{"compound": "Ge2SbAlS5", "space_group": "P3m1", "system": "2D form, 1 layer thick", "method": "rev-vdW-DF2", "remark": "doubtful", "IP [eV]": 5.09}